Computed values

With PET-MAD-S 1.6 (machine-learned potential), we obtain for In4GaN5 [I-4] a cell volume per atom of 15 Å3/atom.

Calculations on dimolybdenum trioxide (Mo2O3) [R-3c] (uniaxial strain ε = +1.5% along [11-20]) with TASK yield a D(E) averaged from about 0.2 eV below to about 0.2 eV above E_F of 0.132 states/eV per atom.